At the HSE06 on r²SCAN geometries level, an O atom (bonded to 3 In and 1 Ga; 3.02 Å from the defect) at interstitial H (charge -1; as a hydroxyl; nearest metals Ga at 2.5 Å, In at 2.7 Å, Ga at 2.7 Å, In at 2.9 Å and Ga at 3.1 Å) in amorphous In-Ga-Zn oxide (In:Ga:Zn = 3:1:1) (remark: such values missed their lab check; a learned potential made the glass; it may ionize in a larger cell; metals trap two of the electrons, and in HSE06 such forms are almost never as stable as charge +1; includes a lasting rearrangement of the glass) shows a ¹⁷O C_Q of 2.80 MHz.
According to r2SCAN, an O atom (of a hydroxyl; neighbours Ga at 1.88 Å (which has 5 O), Zn at 2.12 Å (4 O); H at 0.970 Å; 0.97 Å from the defect) at interstitial H (charge +1; as a hydroxyl; nearest metals Ga at 2.4 Å, Zn at 2.7 Å, Ga at 2.8 Å, Zn at 2.8 Å and Ga at 3.4 Å) in amorphous GaZnO_x (Ga/Zn = 1/1) (remark: such values missed their lab check; a learned potential made the glass; the sign means little, as η is near 1) has a ¹⁷O C_Q of 6.95 MHz and an EFG asymmetry parameter η of 0.95.
At the r2SCAN level, an O atom (bonded to 4 In; 2.54 Å from the defect) at an O vacancy holding one H (charge -1; as H on metal; the missing O was bonded to 3 In; nearest metals In at 1.7 Å, In at 1.9 Å, In at 2.2 Å, In at 3.3 Å and In at 3.7 Å) in amorphous InZnO_x (In/Zn = 2/1) (remark: such values missed their lab check; a learned potential made the glass; it may ionize in a larger cell; metals trap two of the electrons, and in HSE06 such forms are almost never as stable as charge +1) shows a ¹⁷O C_Q of 1.70 MHz and an EFG asymmetry parameter η of 0.35.
At the LAK on r²SCAN geometries level, an O atom (bonded to 3 Ga; 2.50 Å from the defect) at an O vacancy (charge +2; the missing O was bonded to 3 Ga; nearest metals Ga at 1.9 Å, Ga at 2.2 Å, Ga at 2.3 Å, Ga at 3.0 Å and Ga at 3.5 Å) in amorphous GaZnO_x (Ga/Zn = 5/1) (remark: such values missed their lab check; a learned potential made the glass) shows a ¹⁷O C_Q of 4.09 MHz.
According to HSE06 on r²SCAN geometries, an O atom (bonded to 1 In and 2 Ga; 3.98 Å from the defect) at interstitial H (charge -1; as H on metal; nearest metals In at 1.8 Å, In at 3.0 Å, Ga at 3.1 Å, Ga at 3.2 Å and Ga at 3.2 Å) in amorphous oxide with a metal composition of In:Ga:Zn = 1:4:1 (remark: such values missed their lab check; a learned potential made the glass; usually not the lowest form at this charge; includes a lasting rearrangement of the glass) has a ¹⁷O C_Q of 6.90 MHz.
At the LAK on r²SCAN geometries level, an O atom (bonded to 3 Ga; 3.22 Å from the defect) at an O vacancy (charge +2; the missing O was bonded to 3 Ga; nearest metals Ga at 1.6 Å, Ga at 2.4 Å, Ga at 3.1 Å, In at 3.3 Å and Ga at 3.6 Å) in amorphous In-Ga oxide (In:Ga = 1:5) (remark: such values missed their lab check; a learned potential made the glass; includes a lasting rearrangement of the glass) shows a ¹⁷O C_Q of 4.80 MHz.
According to HSE06 on r²SCAN geometries, an O atom (bonded to 1 In, 1 Ga and 2 Zn at 1.84 to 2.11 Å) in amorphous oxide with a metal composition of In:Ga:Zn = 5:1:6 (defect-free, melt-quenched sample 5) (remark: such values missed their lab check; a learned potential made the glass) has a ¹⁷O C_Q of 2.63 MHz.
At the LAK on r²SCAN geometries level, an O atom (bonded to 2 In and 1 Ga; 2.29 Å from the defect) at interstitial H (charge +1; as a hydroxyl; nearest metals In at 2.4 Å, In at 2.4 Å, In at 2.7 Å, Ga at 2.7 Å and Ga at 2.9 Å) in amorphous InGaO_x (In/Ga = 2/1) (remark: such values missed their lab check; a learned potential made the glass) shows a ¹⁷O C_Q of 5.59 MHz.
According to HSE06 on r²SCAN geometries, an O atom (bonded to 2 Ga and 1 Zn; 2.76 Å from the defect) at an O vacancy holding one H (charge +1; as H on metal; the missing O was bonded to 2 Ga and 1 Zn; nearest metals Ga at 1.6 Å, Zn at 2.6 Å, Ga at 2.7 Å, Ga at 2.9 Å and Ga at 3.1 Å) in amorphous In-Ga-Zn oxide (In:Ga:Zn = 1:2:1) (remark: such values missed their lab check; a learned potential made the glass) has a ¹⁷O C_Q of 5.91 MHz.
At the r2SCAN level, an O atom (bonded to 1 In and 2 Ga; 3.88 Å from the defect) at interstitial H (charge -1; as a hydroxyl; nearest metals In at 2.5 Å, In at 2.5 Å, In at 2.5 Å, Ga at 2.9 Å and Ga at 3.1 Å) in amorphous In-Ga oxide (In:Ga = 1:2) (remark: such values missed their lab check; a learned potential made the glass; metals trap two of the electrons, and in HSE06 such forms are almost never as stable as charge +1; includes a lasting rearrangement of the glass) shows a ¹⁷O C_Q of 3.69 MHz and an EFG asymmetry parameter η of 0.14.
At the HSE06 on r²SCAN geometries level, an O atom (bonded to 2 Ga and 1 Zn; 3.97 Å from the defect) at an O vacancy (charge 0; the missing O was bonded to 1 Ga and 2 Zn; nearest metals Ga at 1.5 Å, Zn at 1.5 Å, Zn at 2.1 Å, Ga at 3.2 Å and Zn at 3.4 Å) in amorphous Ga-Zn oxide (Ga:Zn = 1:2) (remark: such values missed their lab check; a learned potential made the glass) shows a ¹⁷O C_Q of 5.19 MHz.
At the HSE06 on r²SCAN geometries level, an O atom (bonded to 1 In, 1 Ga and 1 Zn; 3.54 Å from the defect) at interstitial H (charge -1; as a hydroxyl; nearest metals Zn at 2.4 Å, Ga at 2.6 Å, In at 2.7 Å, In at 2.8 Å and Ga at 3.0 Å) in amorphous In-Ga-Zn oxide (In:Ga:Zn = 2:3:1) (remark: such values missed their lab check; a learned potential made the glass; it may ionize in a larger cell; metals trap two of the electrons, and in HSE06 such forms are almost never as stable as charge +1) shows a ¹⁷O C_Q of 3.91 MHz.
According to r2SCAN, an O atom (bonded to 4 Zn at 1.93 to 2.08 Å) in amorphous GaZnO_x (Ga/Zn = 1/5) (defect-free, melt-quenched sample 7) (remark: such values missed their lab check; a learned potential made the glass) has a ¹⁷O C_Q of 3.97 MHz and an EFG asymmetry parameter η of 0.65.
According to LAK on r²SCAN geometries, an O atom (neighbours Ga at 1.86 Å (which has 4 O), Ga at 1.89 Å (4 O), In at 2.17 Å (7 O); 3.36 Å from the defect) at an O vacancy (charge +2; the missing O was bonded to 1 Ga and 2 Zn; nearest metals Zn at 2.3 Å, Zn at 2.4 Å, Zn at 2.9 Å, Ga at 3.0 Å and Ga at 3.1 Å) in amorphous oxide with a metal composition of In:Ga:Zn = 1:3:6 (remark: such values missed their lab check; a learned potential made the glass; includes a lasting rearrangement of the glass) has a ¹⁷O C_Q of 4.29 MHz and an EFG asymmetry parameter η of 0.64.
At the HSE06 on r²SCAN geometries level, an O atom (bonded to 2 In and 2 Ga at 1.90 to 2.54 Å) in amorphous oxide with a metal composition of In:Ga:Zn = 3:2:1 (defect-free, melt-quenched sample 7) (remark: such values missed their lab check; a learned potential made the glass) shows a ¹⁷O C_Q of -2.96 MHz.
According to HSE06 on r²SCAN geometries, an O atom (bonded to 2 In and 2 Zn at 2.01 to 2.23 Å) in amorphous In-Ga-Zn oxide (In:Ga:Zn = 5:1:3) (defect-free, quenched sample 5) (remark: such values missed their lab check; a learned potential made the glass) has a ¹⁷O C_Q of 3.07 MHz.
According to LAK on r²SCAN geometries, an O atom (bonded to 4 In; 3.39 Å from the defect) at an O vacancy holding one H (charge +1; as H on metal; the missing O was bonded to 4 In; nearest metals In at 2.0 Å, In at 2.3 Å, In at 2.5 Å, In at 2.9 Å and Zn at 3.4 Å) in amorphous InZnO_x (In/Zn = 5/1) (remark: such values missed their lab check; a learned potential made the glass; the sign means little, as η is near 1) has a ¹⁷O C_Q of 1.45 MHz.
At the HSE06 on r²SCAN geometries level, an O atom (bonded to 2 In, 1 Ga and 1 Zn at 1.87 to 2.55 Å) in amorphous oxide with a metal composition of In:Ga:Zn = 10:1:1 (defect-free, melt-quenched sample 7) (remark: such values missed their lab check; a learned potential made the glass) shows a ¹⁷O C_Q of -1.71 MHz.
According to r2SCAN, an O atom (bonded to 3 Ga at 1.84 to 1.94 Å) in amorphous GaZnO_x (Ga/Zn = 2/1) (defect-free, melt-quenched sample 8) (remark: such values missed their lab check; a learned potential made the glass) has a ¹⁷O C_Q of 5.22 MHz and an EFG asymmetry parameter η of 0.51.
At the HSE06 on r²SCAN geometries level, an O atom (bonded to 2 Ga and 1 Zn; 2.94 Å from the defect) at interstitial H (charge -1; as H on metal; nearest metals Zn at 1.7 Å, Ga at 1.8 Å, In at 2.6 Å, Ga at 3.0 Å and Zn at 3.0 Å) in amorphous oxide with a metal composition of In:Ga:Zn = 2:1:3 (remark: such values missed their lab check; a learned potential made the glass; usually not the lowest form at this charge) shows a ¹⁷O C_Q of 5.75 MHz.
According to r2SCAN, an O atom (bonded to 1 In and 3 Zn; 2.87 Å from the defect) at an O vacancy holding one H (charge +1; as H on metal; the missing O was bonded to 4 Zn; nearest metals Zn at 1.9 Å, Zn at 2.0 Å, Zn at 2.1 Å, Zn at 2.7 Å and Zn at 3.4 Å) in amorphous InZnO_x (In/Zn = 1/3) (remark: such values missed their lab check; a learned potential made the glass; the sign means little, as η is near 1) has a ¹⁷O C_Q of 2.37 MHz and an EFG asymmetry parameter η of 0.93.
At the LAK on r²SCAN geometries level, an O atom (bonded to 3 Ga; 3.76 Å from the defect) at interstitial H (charge +1; as a hydroxyl; nearest metals Ga at 2.4 Å, Ga at 2.5 Å, Ga at 2.5 Å, Ga at 2.6 Å and In at 3.2 Å) in amorphous InGaO_x (In/Ga = 1/1) (remark: such values missed their lab check; a learned potential made the glass) shows a ¹⁷O C_Q of 4.64 MHz.
According to r2SCAN, an O atom (bonded to 3 Ga; 2.77 Å from the defect) at an O vacancy (charge +2; the missing O was bonded to 3 Ga; nearest metals Ga at 2.0 Å, Ga at 2.2 Å, Ga at 2.6 Å, Ga at 3.1 Å and Ga at 3.4 Å) in amorphous-phase Ga2O3 (remark: such values missed their lab check; a learned potential made the glass) has a ¹⁷O C_Q of 6.65 MHz and an EFG asymmetry parameter η of 0.27.